| formula | space group | functional | shortest distance from Ir to another atom [Å] |
|---|---|---|---|
| iridium ditelluride | No. 12 | PBE+D3(BJ) | 2.600 |